DFT results

With HSE06 on r²SCAN geometries, we obtain for an O atom (bonded to 3 Ga; 3.95 Å from the defect) at an O vacancy holding two H (charge +2; as one H on metal and a hydroxyl; the missing O was bonded to 2 In and 2 Ga; nearest metals Ga at 2.0 Å, In at 2.3 Å, Ga at 2.3 Å, In at 3.0 Å and In at 3.3 Å) in a-In-Ga-O (cation ratio In:Ga = 1:1) (remark: such values missed their lab check; a learned potential made the glass) a ¹⁷O quadrupolar coupling constant C_Q of 5.81 MHz.
With HSE06 on r²SCAN geometries, we obtain for an O atom (bonded to 1 In and 2 Zn; 1.71 Å from the defect) at interstitial H (charge +1; as a hydroxyl; nearest metals Zn at 2.5 Å, In at 2.6 Å, In at 2.6 Å, Zn at 2.7 Å and In at 2.8 Å) in amorphous In-Zn oxide (In:Zn = 2:1) (remark: such values missed their lab check; a learned potential made the glass) a ¹⁷O quadrupolar coupling constant C_Q of 4.87 MHz.
Calculations on an O atom (bonded to 3 In and 1 Ga; 3.96 Å from the defect) at an O vacancy holding one H (charge -1; as H on metal; the missing O was bonded to 2 In and 2 Zn; nearest metals Zn at 1.9 Å, In at 2.2 Å, In at 2.3 Å, Zn at 2.3 Å and Zn at 3.0 Å) in amorphous In-Ga-Zn oxide (In:Ga:Zn = 3:1:1) with r2SCAN meta-GGA (remark: such values missed their lab check; a learned potential made the glass; it may ionize in a larger cell; metals trap two of the electrons, and in HSE06 such forms are almost never as stable as charge +1) yield a ¹⁷O quadrupolar coupling constant C_Q of 3.28 MHz and an asymmetry parameter η of the electric field gradient tensor of 0.03.
Calculations on an O atom (bonded to 1 In and 4 Zn at 2.04 to 2.44 Å) in amorphous In-Zn oxide (In:Zn = 1:5) (defect-free, quenched sample 3) with r2SCAN meta-GGA (remark: such values missed their lab check; a learned potential made the glass) yield a ¹⁷O quadrupolar coupling constant C_Q of -3.96 MHz and an asymmetry parameter η of the electric field gradient tensor of 0.19.
Calculations on an O atom (bonded to 1 In, 1 Ga and 2 Zn at 1.84 to 2.19 Å) in a-In–Ga–Zn–O with cation ratio In:Ga:Zn = 2:3:1 (defect-free quenched configuration #7) with HSE06 on r²SCAN geometries (remark: such values missed their lab check; a learned potential made the glass) yield a ¹⁷O quadrupolar coupling constant C_Q of -5.06 MHz.
Calculations on an O atom (bonded to 4 In; 3.11 Å from the defect) at interstitial H (charge -1; as H on metal; nearest metals In at 1.8 Å, In at 1.9 Å, In at 3.0 Å, In at 3.5 Å and Zn at 3.6 Å) in a-In-Zn-O (cation ratio In:Zn = 5:1) with LAK on r²SCAN geometries (remark: such values missed their lab check; a learned potential made the glass; usually not the lowest form at this charge) yield a ¹⁷O quadrupolar coupling constant C_Q of -1.21 MHz.
With HSE06 on r²SCAN geometries, we obtain for an O atom (bonded to 2 In and 2 Zn; 2.73 Å from the defect) at interstitial H (charge -1; as a hydroxyl; nearest metals Zn at 2.4 Å, Zn at 2.5 Å, Zn at 2.5 Å, Zn at 2.5 Å and In at 3.1 Å) in amorphous In-Zn oxide (In:Zn = 1:2) (remark: such values missed their lab check; a learned potential made the glass; it may ionize in a larger cell; metals trap two of the electrons, and in HSE06 such forms are almost never as stable as charge +1; includes a lasting rearrangement of the glass) a ¹⁷O quadrupolar coupling constant C_Q of -2.10 MHz.
Calculations on an O atom (bonded to 1 In and 2 Ga; to 2 In and 2 Ga without the defect; 3.88 Å from the defect) at an O vacancy (charge 0; the missing O was bonded to 1 In and 2 Ga; nearest metals In at 1.7 Å, Ga at 1.8 Å, Ga at 2.6 Å, Ga at 3.1 Å and In at 3.8 Å) in a-In–Ga–Zn–O with cation ratio In:Ga:Zn = 3:2:1 with LAK on r²SCAN geometries (remark: such values missed their lab check; a learned potential made the glass) yield a ¹⁷O quadrupolar coupling constant C_Q of 3.67 MHz.